C10H10Cl4I2N2O2U (space group C2/m); r²SCAN+rVV10; effective hole mass along a direction tilted 5° from the c axis 1.1 mₑ; effective mass of holes at 5° to the bc-plane normal 5.1 mₑ; b-axis hole mass mh,b 14 mₑ
O4 Pb1 U1 (space group C2/c, #15); r²SCAN; effective mass of holes at 4° to the bc-plane normal 1.2 mₑ; b-axis hole mass mh,b 1.4 mₑ; effective hole mass along a direction tilted 4° from the c axis 4.7 mₑ
Gd1 O12 Sb5 (space group R3̄m, #166); r²SCAN; valence-band hole effective mass within the ab plane 1.5 mₑ; c-axis hole mass mh,c 5.2 mₑ
Be2Cm2GeO7 (space group P-421m); r²SCAN; valence-band hole effective mass within the ab plane 6.6 mₑ; c-axis hole mass mh,c 6.6 mₑ
Br6 Cs2 K3 Rb1 (space group C2/m, #12); r²SCAN+rVV10; effective mass of holes at 5° to the a-axis 3.4 mₑ; b-axis hole mass mh,b 3.8 mₑ; hole effective mass at 5° from the c* axis 3.8 mₑ
Ba1 O2 (space group C2/c, #15); r²SCAN; b-axis hole mass mh,b 1.6 mₑ; effective mass of holes at 36° to the bc-plane normal 2.0 mₑ; effective hole mass along a direction tilted 36° from the c axis 25 mₑ
Cs1 F3 K1 (space group P2₁/m, #11); r²SCAN; effective mass of holes at 11° to the a-axis 24 mₑ; b-axis hole mass mh,b 41 mₑ
As4 Ba3 Si1 (space group Pnma, #62); r²SCAN+rVV10; c-axis hole mass mh,c 1.2 mₑ; b-axis hole mass mh,b 1.4 mₑ; hole effective mass along the a axis 3.0 mₑ